At the LDA level, monoclinic (P21/c) Hf0.5Zr0.5O2 (clamped to the polar phase's (111) plane at -2% biaxial strain, in its own lowest orientation, one quasi-random Hf16Zr16O64 cell) (remark: not checked against measurements; the monoclinic phase is strongly distorted) shows a calculated band-gap energy of 4.2 eV.
At the HSE06 on r2SCAN+rVV10 geometries level, a 180° domain wall of (010) orientation in ZrO2 in its polar orthorhombic Pca2_1 structure (with the tetragonal pattern reversed and the polar layers shifted by half a cell, at -1% biaxial strain across the polar axis) (remark: not checked against measurements) shows a calculated band-gap energy (of a single domain, on the supercell's k-mesh) of 5.5 eV, a calculated band-gap energy (with the walls, on the supercell's k-mesh) of 5.0 eV, a valence-band edge shift with respect to the single domain of 0.43 eV and a conduction band minimum relative to that of a single domain of -0.11 eV.
At the HSE06 on r2SCAN+rVV10 geometries level, a parallel bilayer of GaSe-type AlTe on InSe in AbbA CaaC stacking (sites lettered from the bottom, anions in capitals, strained to a common lattice) (remark: not checked against measurements) shows a calculated band-gap energy of 1.7 eV.
According to rev-vdW-DF2, a 4-layer stack of BN in Ab Bc Ca Ab stacking (sites lettered from the bottom, anions in capitals) (remark: not checked against measurements) has a calculated band-gap energy of 4.0 eV.
At the HSE06 on r2SCAN+rVV10 geometries level, the 180° domain wall on (21-30) in wurtzite ZnO (an IDB* with a kink every 2½ cells, whose step moves those kinks, at +2% biaxial strain across the polar axis) (remark: not checked against measurements; small changes of the gap are unreliable) shows a calculated band-gap energy (of a single domain, on the supercell's k-mesh) of 2.5 eV, a calculated band-gap energy (with the walls, on the supercell's k-mesh) of 2.5 eV, a valence-band edge shift with respect to the single domain of 0.02 eV and a conduction band minimum relative to that of a single domain of 0.02 eV.
According to HSE06 on r2SCAN+rVV10 geometries, polar orthorhombic (Pca21) Hf0.5Zr0.5O2 with Y on 6.25% of the cation sites, Ga on 6.25% of the cation sites and compensating vacancies on 3.12% of the O sites (stress-free, one quasi-random Hf14Zr14Y2Ga2O62 cell) (remark: not checked against measurements) has a calculated band-gap energy (counting any defect levels) of 5.1 eV.
At the HSE06 on r2SCAN+rVV10 geometries level, La-doped layered hexagonal Ga0.75Sc0.25N (2.08% of cation sites, layers held flat) (stress-free, one quasi-random Ga35Sc12LaN48 cell) (remark: this method missed its lab check) shows a calculated band-gap energy (counting any defect levels) of 2.6 eV.
At the HSE06 on r2SCAN+rVV10 geometries level, charge-compensated Bi-doped tetragonal Hf0.5Zr0.5O2 (P42/nmc) with Bi on 18.8% of cation sites and vacancies on 4.69% of O sites (stress-free, one quasi-random Hf13Zr13Bi6O61 cell) (remark: not checked against measurements; the tetragonal cell is distorted, and is tetragonal only on average) shows a calculated band-gap energy (counting any defect levels) of 4.6 eV.
According to optB86b-vdW, few-layer MoS2 (N = 3) with AbA CaC AcA stacking order (sites lettered from the bottom, anions in capitals) (remark: not checked against measurements) has a calculated band-gap energy of 1.1 eV.
At the DD-PBE0 on r2SCAN+rVV10 geometries level, rutile TiO2 ((001) film clamped to the lattice of IrO2, space group P42/mnm) (remark: not checked against measurements) shows a calculated band-gap energy of 3.0 eV.
At the PBEsol level, perovskite SrTiO3 ((110) film at -3% biaxial strain, space group Imm2) (remark: not checked against measurements) shows a calculated band-gap energy of 2.1 eV.
According to r2SCAN+rVV10, rutile TiO2 ((101) film strained 25% of the way to the lattice of RuO2, space group P21/c) (remark: not checked against measurements) has a calculated band-gap energy of 2.2 eV.
At the r²SCAN level, monoclinic (P21/c) HfO2 with Sr on 6.25% of the cation sites and compensating vacancies on 3.12% of the O sites (clamped to the polar phase's (111) plane at +2% biaxial strain, in its own lowest orientation, one quasi-random Hf30Sr2O62 cell) (remark: not checked against measurements) shows a calculated band-gap energy (counting any defect levels) of 4.1 eV.
At the HSE06 level, wurtzite AlN with 16.7% In on the cation sublattice (stress-free, one quasi-random Al40In8N48 cell) (remark: this method missed its lab check) shows a calculated band-gap energy (counting any defect levels) of 4.2 eV.
According to r2SCAN+rVV10, wurtzite-structure GaN containing 8.33 at.% zinc and 8.33 at.% zirconium relative to total cations ((0001) film at 0% biaxial strain, one quasi-random Ga40Zn4Zr4N48 cell) (remark: the same calculation in HSE06 missed its lab check) has a calculated band-gap energy (counting any defect levels) of 2.0 eV.
At the HSE06 on r2SCAN+rVV10 geometries level, Ba-substituted polar orthorhombic HfO2 with Ba on 3.12% of cation sites and 1.56% of the O sites vacant to compensate it ((111) film at +3% biaxial strain, one quasi-random Hf31BaO63 cell, uniform polarization reversal with the polar and spacer layers swapping roles) shows a calculated band-gap energy (at the transition state) of 5.7 eV.
At the HSE06 on r2SCAN+rVV10 geometries level, orthorhombic Pca2₁ HfO2 ((001) film at -1% biaxial strain, uniform polarization reversal with oxygen crossing the cation planes, through Pbcm) shows a calculated band-gap energy (at the transition state) of 5.9 eV.
At the HSE06 on r2SCAN+rVV10 geometries level, wurtzite Ga0.75Sc0.25N with 8.33% Y on the cation sublattice (stress-free, one quasi-random Ga32Sc12Y4N48 cell, lowest unconstrained path found for polarization reversal in 48 formula units) shows a calculated band-gap energy (at the transition state) of 3.2 eV.
At the HSE06 on r2SCAN+rVV10 geometries level, Lu,Ta-codoped polar orthorhombic ZrO2 (Pca2₁) with 12.5% Lu and 12.5% Ta on the cation sites (stress-free, one quasi-random Zr24Lu4Ta4O64 cell, uniform polarization reversal through the tetragonal structure) shows a calculated band-gap energy (at the transition state) of 5.3 eV.
According to HSE06 on r2SCAN+rVV10 geometries, Sc-substituted polar orthorhombic ZrO2 with Sc on 6.25% of cation sites and 1.56% of the O sites vacant to compensate it ((001) film at -2% biaxial strain, one quasi-random Zr30Sc2O63 cell) (remark: not checked against measurements) has a calculated band-gap energy (counting any defect levels) of 4.9 eV.
According to HSE06 on r2SCAN+rVV10 geometries, polar orthorhombic (Pca21) HfO2 with Si on 6.25% of the cation sites ((111) film at -2% biaxial strain, one quasi-random Hf30Si2O64 cell, uniform polarization reversal through the tetragonal structure) (remark: the tetragonal structure is distorted) has a calculated band-gap energy (at the transition state) of 6.2 eV.
At the LDA level, zinc blende Zn0.67Mg0.33O with Be on 8.33% of the cation sites (stress-free, one quasi-random Zn28Mg16Be4O48 cell) (remark: the same calculation in HSE06 missed its lab check) shows a calculated band-gap energy (counting any defect levels) of 1.8 eV.
At the HSE06 on r2SCAN+rVV10 geometries level, perovskite SrTiO3 with 1 Y for Ti and 1 F for O in 8 formula units (lowest arrangement found, stress-free, space group P1) (remark: not checked against measurements) shows a calculated band-gap energy of 3.8 eV.
At the HSE06 on r2SCAN+rVV10 geometries level, a stack of MoSe2, WSe2 and WSe2 (bottom to top) in AbA BcB CaC stacking (sites lettered from the bottom, anions in capitals, strained to a common lattice) (remark: not checked against measurements) shows a calculated band-gap energy of 1.5 eV.
At the r2SCAN+rVV10 level, the 180° domain wall on (31-40) in wurtzite ZnS (an IDB* with a kink every 3½ cells, whose step moves those kinks) (remark: not checked against measurements; small changes of the gap are unreliable) shows a calculated band-gap energy (of a single domain, on the supercell's k-mesh) of 2.8 eV, a calculated band-gap energy (with the walls, on the supercell's k-mesh) of 2.8 eV, a valence-band edge shift with respect to the single domain of 0.00 eV and a conduction band minimum relative to that of a single domain of 0.03 eV.
According to DD-PBE0 on r2SCAN+rVV10 geometries, Sr-site-substituted SrTiO3 in the perovskite structure (4 Ba per 8 f.u.) (one quasi-random cell, (001) film at 0% biaxial strain, space group Cc) (remark: not checked against measurements; for one orientation of the dopants) has a calculated band-gap energy of 3.6 eV.
According to HSE06 on r2SCAN+rVV10 geometries, monoclinic (P21/c) ZrO2 with La on 6.25% of the cation sites, Al on 6.25% of the cation sites and compensating vacancies on 3.12% of the O sites (stress-free, one quasi-random Zr28La2Al2O62 cell) (remark: not checked against measurements) has a calculated band-gap energy (counting any defect levels) of 5.2 eV.
According to r2SCAN+rVV10, antipolar orthorhombic (Pbca) ZrO2 with Sn on 6.25% of the cation sites and uncompensated vacancies on 3.12% of the O sites (stress-free, one quasi-random Zr30Sn2O62 cell) (remark: not checked against measurements) has a calculated band-gap energy (counting any defect levels) of 2.8 eV.
At the HSE06 on r2SCAN+rVV10 geometries level, wurtzite Al0.83Sc0.17N with 16.7% In on the cation sublattice (stress-free, one quasi-random Al32Sc8In8N48 cell, lowest unconstrained path found for polarization reversal in 48 formula units) shows a calculated band-gap energy (at the transition state) of 3.5 eV.
At the DD-PBE0 on r2SCAN+rVV10 geometries level, Ti-site-substituted SrTiO3 in the perovskite structure (1 Hf per 4 f.u.) ((110) film at -2% biaxial strain, space group P1) (remark: not checked against measurements; for one orientation of the dopants) shows a calculated band-gap energy of 4.0 eV.
At the HSE06 on r2SCAN+rVV10 geometries level, B-doped layered hexagonal GaN (4.17% of cation sites, layers held flat) (clamped to the wurtzite phase's (0001) plane at -2% biaxial strain, one quasi-random Ga46B2N48 cell) (remark: this method missed its lab check) shows a calculated band-gap energy (counting any defect levels) of 3.4 eV.
According to r2SCAN+rVV10, layered hexagonal (held flat) ZnO with Mg on 33.3% of the cation sites (clamped to the wurtzite phase's (0001) plane at -3% biaxial strain, one quasi-random Zn32Mg16O48 cell) (remark: the same calculation in HSE06 missed its lab check) has a calculated band-gap energy (counting any defect levels) of 1.8 eV.